Computed values

According to HSE06 on r²SCAN geometries, a Ga atom (bonded to 4 O; 3.36 Å from the defect) at interstitial H (charge -1; as a hydroxyl; nearest metals Ga at 2.4 Å, In at 2.8 Å, Ga at 2.9 Å, Ga at 3.1 Å and Ga at 3.4 Å) in amorphous In-Ga-O with In:Ga = 1:2 (remark: such values missed their lab check; a learned potential made the glass; metals trap two of the electrons, and in HSE06 such forms are almost never as stable as charge +1) has a quadrupole coupling C_Q of ⁷¹Ga of -15.5 MHz. According to r²SCAN-D4//ωB97X-D3(BJ), the bimolecular gas-phase exchange Si(CH₃)(OCH₃)₃ + Al(CH₃)₃ → Si(CH₃)₂(OCH₃)₂ + Al(CH₃O)(CH₃)₂ (remark: not checked against measurements) has an activation enthalpy at 298 K (from separated reactants, singlet path) of 20.1 kJ/mol. According to HSE06 on r²SCAN geometries, an In atom (with a share of the trapped electrons; neighbours O at 2.06, 2.08, 2.20 and 2.24 Å; nearest metal In at 3.01 Å; 1.96 Å from the defect) at an O vacancy (charge 0; the missing O was bonded to 3 In and 1 Ga; nearest metals In at 1.7 Å, In at 2.0 Å, Ga at 2.4 Å, In at 2.7 Å and In at 3.6 Å) in amorphous In-Ga-O with In:Ga = 3:1 (remark: such values missed their lab check, which had only other elements; a learned potential made the glass; the sign means little, as η is near 1) has a quadrupole coupling C_Q of ¹¹⁵In of 207 MHz and a field-gradient asymmetry η of 0.88. At the HSE06 level, a germanium dopant on a gallium site adjacent to the oxygen self-interstitial (Ge_Ga–Oᵢ) in monoclinic Ga₂O₃ (charge 0, spin 1/2, on the Ga site with 4 O at a mean 1.84 Å, about C1 symmetry, nucleus: Ge with 5 O at 1.79 to 1.88 Å, part of the defect, 1.88 Å from the atom with the most spin) (remark: this charge is never the stable one; the isotropic part lacks core polarization) shows a principal ⁷³Ge hyperfine value (smallest in size) of 9.00 MHz, a principal ⁷³Ge hyperfine value (middle in size) of 9.91 MHz and a principal ⁷³Ge hyperfine value (largest in size) of 10.1 MHz. At the PBE0-D3(BJ)/SMD//B3LYP-D4 level, neutral Sn–O bond hydrolysis in Sn(OH)₃–OSn(OH)₃ (SnO₂ cluster model) in water (model with 6 extra explicit waters, bond hydrolysis in pure water) (remark: this method missed its lab check; a structure keeps a stray imaginary mode; includes the metal's uptake of water; the metal may hold too few waters; forms with a further bridge, which can be much lower, were left out) shows a Gibbs energy of the reactant complex relative to the separated reactants (25 °C) of -101.7 kJ/mol. According to r2SCAN, an oxygen dopant on an arsenic site adjacent to an aluminum-site vacancy (O_As–V_Al) in zinc-blende AlAs in F4̄3m, No. 216 (charge -2, atom: As with 3 Al at 2.40 to 2.41 Å, 2.2 Å from the defect) has a Bader charge of As (ground state) of -1.81 e and a change in the Bader charge of As (from the perfect crystal) of 0.18 e. At the rev-vdW-DF2//r²SCAN+rVV10 level, the etch step *AsH2 + *AsH → *As + AsH3(g) (AsH3 forming from AsH2 and a neighbouring AsH; once the site has reacted with 3 HBr) on bare In0.5Ga0.5As(110) (1.46 nm² cell) (remark: not checked against measurements; a higher saddle may lie on the way; the alloy is an ordered stand-in; the initial surface may have a lower form; the product's form varies between like surfaces) shows a reverse barrier (from the adsorbed products) of 0.77 eV. According to ωB97M-V//r²SCAN+rVV10, the reaction Ga(C2H5)3(g) + H* → Ga(C2H5)2* + C2H6(g) (exchange with a surface group; the molecule's C atom bonds to the surface group's H atom, and the rest of the molecule stays on the surface) at a surface Al atom on AlN(0001):H (H adatoms at 0.75 per surface atom, 1.00 nm² cell) (remark: not checked against measurements; other bonds change too) has a reaction energy (from the separated reactants to the separated products) of -2.46 eV, a reaction energy (from the separated reactants to the adsorbed products, before desorption) of -3.15 eV and a desorption energy of the gaseous product of 0.69 eV. At the r2SCAN level, an extra He atom in amorphous MoN (mean over cells, at the most stable site) (remark: a learned potential made the glass) shows a distance from He to the nearest host atom of 2.19 Å and a coordination number of He of 9.3. At the level of a mean-field microkinetic model on rev-vdW-DF2 (worse than guessing on published processes), thermal ALD of Ni on Ni(111) from Ni(iPr-dad)2, then HI, then H2 (doses: 10 Pa for 2 s then 100 Pa for 10 s then 100 Pa for 10 s, with 5 s purges, iPr-dad: 1,4-diisopropyl-1,4-diazabutadiene) (remark: this model missed its lab check; the model has no sink for the precursor's carbon, so any that stays limits growth; no sign that the precursor is stable; rests on which adsorbates are assumed to crowd each other; the precursor may go on decomposing, so the real window may end far lower; the film may be impure; by-products leave only because the model's crowding weakens their binding) shows a highest temperature of the ALD window (scanned from 50 to 400 °C) of 350 °C. According to RPBE on r²SCAN geometries, the recoil ejection of CuH from the surface of initially clean Cu(110) with 1.4 H atoms added per nm² (kick along the outward normal to the group CuH as a whole with ligands that it shared with its neighbours, which has 7 Cu-Cu and 2 H-Cu bonds to the surface and whose Cu lies 0.51 Å below the highest atom, 0.72 nm² cell at 0 K) (remark: the same calculation in r2SCAN missed its lab check on differences between elements' cohesive energies) has a frozen-atom removal energy (to take neutral CuH far away with every atom frozen) of 2.98 eV. According to HSE06-D3//r²SCAN+rVV10, CO/a-Si₃N₄ (4.3 F nm⁻², 4.3 NH nm⁻²) (adsorbed without dissociation, 0.86/nm²) (remark: not checked against measurements; one small patch, and a learned potential made the glass; the surface is metastable, as it has a lower form; at best metastable, as a reacted form is lower in r2SCAN+rVV10) has an adsorption energy (negative if bound) of -0.29 eV. According to TASK on r²SCAN geometries, cubic SrTiO3 (Pm-3m) with Sb on 3.7% of the Ti sites (6.2×10²⁰ cm⁻³) (periodic array of neutral dopants, at the undoped r2SCAN lattice, no spin-orbit coupling) (remark: not checked against measurements; forms that distort the whole host were lower) has a Fermi level above the conduction band edge of 0.099 eV. At the HSE06 on r²SCAN geometries level, an O atom (bonded to 1 In, 1 Ga and 1 Zn; 3.56 Å from the defect) at an O vacancy with one H 3.1 Å away (charge -1; as H on metal; the missing O was bonded to 2 Ga and 1 Zn; the metals nearest to the vacant site are In at 1.8 Å, Zn at 2.1 Å, Ga at 2.7 Å, In at 3.0 Å and Ga at 3.1 Å) in amorphous In-Ga-Zn oxide (In:Ga:Zn = 1:1:2) (remark: such values missed their lab check; a learned potential made the glass; it may ionize in a larger cell; metals trap two of the electrons, and in HSE06 such forms are almost never as stable as charge +1) shows a quadrupole coupling C_Q of ¹⁷O of 4.93 MHz. At the PBEsol level, perovskite BaTiO₃ with 1 Ba replaced by Sr and 1 Ti by Hf in a supercell of 8 formula units (unstressed R3m structure, one quasi-random configuration, a ≤ b ≤ c in pseudocubic notation) (remark: the same calculation in PBEsol on the r2SCAN+rVV10 structure missed its lab check) shows an optical permittivity along a of 5.73, an optical permittivity along b of 5.73 and an optical permittivity along c of 5.73. According to RPBE//r²SCAN+rVV10, the etch reaction CoF2(s) + 2 CH4(g) → Co(CH3)2(g) + 2 HF(g) of CoF₂ bulk phase in P42/mnm (remark: only r2SCAN+rVV10 has a lab check's verdict) has an overall reaction energy per atom removed of 4.35 eV.